{"formula": "beta-Si₃N₄", "case": "C–Ti complex (CSi–TiSi), overall spin moment 1 μB when the defect charge is +1, 0 μB when it is 0, metastable arrangement when it is +1", "xc": "HISS", "generalised configuration coordinate offset ΔQ between the +1 and 0 charge states [amu^½ Å]": 1.26, "peak atomic displacement for the +1/0 charge-state pair [Å]": 0.11}
{"formula": "pristine CoSi₂(111) terminated by a complete Si–Co–Si triple layer", "case": "F atom (bonded to C; one of 6 alike) of intact adsorbed hexafluoroacetylacetone (enol), at a coverage of 0.91/nm²", "xc": "PBEsol ΔSCF on r²SCAN+rVV10 geometries", "remark": "not checked against measurements", "core-level F 1s binding-energy shift (relative to F bonded to C in gaseous Hhfac, a mean over 6 such atoms, after adding the adsorbate-free surface's work function) [eV]": -2.13}
{"formula": "In-Ga-O in the amorphous phase (In:Ga at. ratio 1:2)", "case": "In atom (bonded to 6 O at 2.02 to 2.51 Å), pristine, quenched model 5", "xc": "LAK on r²SCAN geometries", "remark": "such values missed their lab check, which had only other elements; a learned potential made the glass", "¹¹⁵In quadrupolar coupling constant C_Q [MHz]": -280}
{"formula": "Bi diffusion along the Σ11 symmetric tilt grain boundary of fcc Ir with boundary plane (113) and tilt axis [11̄0]", "xc": "PBEsol", "remark": "the same calculation in r2SCAN missed its lab check", "segregation energy referenced to the solute's lowest-energy site in bulk Ir (negative values favor segregation) [eV]": -0.87}
{"formula": "wurtzite GaN", "sg": "P63mc", "case": "Al on Ga's site next to Fe on Ga's site, net spin 5 μB at charge 0 and 4 μB at charge -1", "xc": "r2SCAN", "remark": "one charge would lose its carrier to a band; such energies were too low in their lab check", "Franck-Condon photoionization energy for electron release from charge -1 [eV]": 0.38, "vertical emission energy for radiative capture of a hole by the defect in charge state -1 [eV]": 1.98}
{"formula": "gas-phase dissociative ionization e⁻ + CoCp(CO)(SMe2) → CoCp(SMe2)⁺ + CO + 2 e⁻", "xc": "ωB97M-V//ωB97X-D3(BJ)", "remark": "not checked against measurements; a ground state's spin is unsure", "0 K thermochemical limit for the reaction [eV]": 6.85}
{"formula": "single V adatom on the Mo(110) surface", "xc": "r²SCAN+rVV10", "remark": "functionals disagree on its spin", "shortest distance to an Mo atom at the most stable adsorption site [Å]": 2.47, "vertical distance above the outermost atom of the clean surface, at the minimum-energy site [Å]": 1.90, "q_Bader at the most stable adsorption site [e]": 0.39, "adatom spin moment magnitude (Hirshfeld) at the preferred adsorption site [μ_B]": 2.34}
{"formula": "Ge cluster model GeH(OH)₂-GeH₃ undergoing Ge-Ge oxidation by ClO⁻ in water", "case": "explicit solvation by 3 extra waters, 1 molar etchant, oxidation in more than one elementary step", "xc": "ωB97M-V/SMD//B3LYP-D4", "remark": "this method missed its lab check; no saddle was found, so a constrained structure stands in for it", "electronic energy of TS1 (Ge–O bond formation) relative to the isolated reactants [kJ/mol]": -34.3}
{"formula": "cubic Sc₂O₃", "sg": "Ia3̄, #206", "case": "Pt interstitial defect (Ptᵢ), each chemical potential set to the energy per atom of the pure element", "xc": "HSE06", "remark": "a lower state may be missing; a hybrid suits this metal reservoir poorly; not checked against measurements", "formation energy ΔEf with the Fermi level at the center of the bandgap [eV]": 5.45, "equilibrium charge state for a mid-gap Fermi level [e]": 0.00, "formation energy (charge +4, Fermi level at VBM) [eV]": -3.66, "formation energy (charge +2, Fermi level at VBM) [eV]": 0.00, "formation energy (charge 0, Fermi level at VBM) [eV]": 5.45}
{"formula": "SiH₃Cl* dissociation to SiH₃* + Cl* on the (112) face of Si-terminated tetragonal MoSi₂ carrying 4.0 N(CH₃)₂ per nm²", "case": "slab cell with a surface area of 1.24 nm²", "xc": "RPBE//rev-vdW-DF2", "remark": "not checked against measurements; an adsorbed state may be short-lived", "reaction energy for separately adsorbed reactants and products [eV]": 0.21}
{"formula": "pristine Cu(110) after an uptake of 2.8 N atoms nm⁻²", "case": "recoil ejection of N from the surface, 5.247 eV N recoil perpendicular to and away from the surface, site 0.02 Å below the outermost atom, 4 N–Cu surface bonds, cell area 0.72 nm², 0 K, one run", "xc": "r²SCAN molecular dynamics", "surface-normal KE of N (t = 6.47 fs) [eV]": 4.59, "surface-normal KE of N (t = 13.75 fs) [eV]": 3.17, "surface-normal KE of N (t = 21.32 fs) [eV]": 1.78, "surface-normal KE of N (t = 34.54 fs) [eV]": 0.78, "surface-normal KE of N (t = 51.32 fs) [eV]": 0.43, "surface-normal KE of N (t = 76.58 fs) [eV]": 0.22}
{"formula": "ZnO (space group P63mc) with 1.39% Lu occupancy of the Zn sites (5.9×10²⁰ Lu atoms per cm³)", "case": "periodically repeated neutral dopants, lattice constants fixed at the undoped r2SCAN values, no SOC", "xc": "r2SCAN", "remark": "the same calculation in HSE06 missed its lab check", "EF relative to the VB edge [eV]": 2.108, "blue shift of the absorption edge [eV]": 0.963, "m*_opt (electrons) [m0]": 0.397, "unscreened plasma energy ħω_p [eV]": 1.43}
{"formula": "MgO", "case": "Ga–Ga complex (GaMg–GaMg), charge +1, spin 1/2, about C2v symmetry, nucleus: O with 1 Ga at 2.07 Å and 5 Mg at 2.09 to 2.13 Å, 2.07 Å from the atom with the most spin, mean of 2 alike", "xc": "PBEsol on HSE06 geometries", "remark": "this charge is never the stable one", "isotropic ¹⁷O HFCC [MHz]": -103, "¹⁷O anisotropic HFCC A_aniso (A∥ = A_iso + 2A_aniso) [MHz]": -8.25, "e²qQ/h for ¹⁷O [MHz]": -1.98, "Voronoi spin population of the atom [electrons]": 0.062}
{"formula": "missing O atom with F added near the Al₂O₃/4H-SiC(0001) interface", "case": "d = 0.8 Å into a-Al₂O₃ from interface 1, 4H-SiC(0001) Si face / a-Al₂O₃", "xc": "HSE06", "remark": "one site in one model; this method missed its lab check", "27Al isotropic hyperfine interaction at the main spin-bearing atom, charge state 0 [MHz]": 1044.2}
{"formula": "the reaction CHCHN* → C2H2* + N* on Al-terminated NiAl(100)", "xc": "harmonic transition-state theory on optB88-vdW//rev-vdW-DF2", "remark": "the same calculation in rev-vdW-DF2 missed its lab check on barriers; a much lower path may exist", "base-10 logarithm of the forward reaction rate constant in s⁻¹ at 200 °C": -4.2, "base-10 logarithm of the forward reaction rate constant in s⁻¹ at 300 °C": -1.2, "base-10 logarithm of the forward reaction rate constant in s⁻¹ at 400 °C": 1.0, "log10(k_rev/s⁻¹) at 300 °C, per site at unit coverages": -4.9}
{"formula": "corundum (Al₂O₃)", "case": "As substituting for O (AsO), total magnetic moment 1 μB for q = +4 and 0 μB for q = +3", "xc": "r2SCAN", "remark": "it has rearranged away from the named sites; an unsure charge correction; such energies were too low in their lab check", "vertical emission energy for radiative capture of an electron by the defect in charge state +4 [eV]": 3.31, "Franck-Condon photoionization energy for electron release from charge +3 [eV]": 6.43, "vertical emission energy for radiative capture of a hole by the defect in charge state +3 [eV]": 0.72, "vertical photoionization energy for hole emission from charge state +4 [eV]": 3.84}
{"formula": "Si-O bond cleavage in SiF₃-OSiH₃ by H2O(aq) aided by AcOH, with SiF₃-OSiH₃ as a model cluster for SiO₂", "case": "3 additional explicit water molecules, 1 M etchant, associative mechanism", "xc": "PBE0-D3(BJ)/SMD//B3LYP-D4", "remark": "this method missed its lab check", "Gibbs free energy change at 25 °C on going from the separated reactants to transition state 4 (breaking of the Si-O bond) [kJ/mol]": 33.1, "G(product complex) − G(separated reactants) at 25 °C [kJ/mol]": 19.9}
{"formula": "hydroxylated monoclinic HfO₂(1̄11) surface (2.3 terminal OH/nm², 2.3 bridging OH/nm²)", "case": "surface Hf atom (bonded to 6 O, and to O of the adsorbate; 1.8 Å below the adsorbate-free surface's top heavy atom; one of 2 alike) beside the adsorbed product of the step O-Hf(OtBu)3* + H2O → O-Hf(OH)(OtBu)2* + tBuOH (earlier: Hf(OtBu)4 binds at O-H and loses OtBu as tBuOH), at a coverage of 0.76/nm²", "xc": "PBEsol ΔSCF on r²SCAN+rVV10 geometries", "remark": "its lab check passed, but had no case like this; the product may have lower forms; less sure for a transition metal in a compound", "hafnium 4f7/2 core-electron binding energy shift (ΔCEBE) from the same level in the substrate [eV]": 0.14}
{"formula": "monoclinic ZrO2", "sg": "P21/c", "case": "Ga on Zr's site next to Nb on Zr's site, charge -1, spin 1/2, about C1 symmetry, nucleus: O with 1 Nb at 1.99 Å, 1 Zr at 2.03 Å and 1 Ga at 2.09 Å, 1.99 Å from the atom with the most spin", "xc": "r²SCAN on HSE06 geometries", "e²qQ/h for ¹⁷O [MHz]": 0.99, "Voronoi spin population of the atom [electrons]": 0.020}
{"formula": "anatase TiO2 with 1 Zn for Ti and 1 W for Ti in 16 formula units", "case": "lowest arrangement found, stress-free, space group Pmm2, the ideal anatase cell's axes a ≤ b", "xc": "r²SCAN+rVV10", "remark": "not checked against measurements; includes local shifts around the defects", "average a-axis polar displacement of titanium atoms [Å]": 0.000, "mean polar off-centring of titanium along the b axis [Å]": 0.000, "c component of the average Ti polar displacement [Å]": 0.007, "ionic polarization P_ion (nominal charges) [μC cm⁻²]": 1.8}
{"formula": "β-Ga₂O₃", "sg": "C2/m, #12", "case": "Al–Ca complex (AlGa–CaGa), charge 0, spin 1/2, on the Ga site with 6 O at a mean 2.00 Å and the Ga site with 6 O at a mean 2.00 Å, about C1 symmetry, nucleus: O with 3 Ga at 1.84 to 1.96 Å, 2.89 Å from the atom with the most spin", "xc": "HSE06", "principal component of A(¹⁷O) with the smallest absolute value [MHz]": -0.49, "principal component of A(¹⁷O) with the second-largest magnitude [MHz]": -0.67, "¹⁷O HFC principal value Aii (greatest in magnitude) [MHz]": -21.3, "core spin-polarisation contribution to A_iso(¹⁷O) [MHz]": 5.62}
{"formula": "GaP", "case": "Nb substituting for Ga (NbGa), charge +2, atom: P with 1 Nb at 2.39 Å and 3 Ga at 2.43 Å, 2.4 Å from the defect", "xc": "PBEsol ΔSCF on r²SCAN geometries", "remark": "such values missed their lab check, which had only other elements; one k-point can split like atoms by about 0.3 eV; less sure, as charge may have moved towards the hole", "P 2p XPS chemical shift relative to the defect-free host [eV]": 0.55}
{"formula": "HfZrO4", "sg": "Pc", "case": "vacancy of O next to a vacancy of Zr, on the O site with 1 Hf + 2 Zr neighbours at a mean 2.11 Å, net spin 1 μB at charge -1 and 0 μB at charge -2", "xc": "r2SCAN", "remark": "one charge is never the lowest (negative U)", "generalised configuration coordinate offset ΔQ between the -1 and -2 charge states [amu^½ Å]": 3.19, "peak atomic displacement for the -1/-2 charge-state pair [Å]": 0.31}
{"formula": "amorphous mixed oxide of indium, gallium and zinc in the atomic proportions 1:3:6", "case": "Zn atom (bonded to 4 O; 2.81 Å from the defect) at an O vacancy holding two H (charge 0; as two H on metals; the missing O was bonded to 1 Ga and 3 Zn; nearest metals Ga at 1.6 Å, Zn at 2.1 Å, Zn at 2.2 Å, Zn at 2.7 Å and Zn at 3.4 Å)", "xc": "r2SCAN", "remark": "not checked against measurements; a learned potential made the glass; with the core hole its sign may differ", "Zn 1s XPS binding energy shift (initial-state approximation) referenced to the mean of all Zn sites in the defect-free film [eV]": -0.08, "initial-state Zn 1s core-level binding energy shift relative to the same atom in the defect-free structure [eV]": 0.01}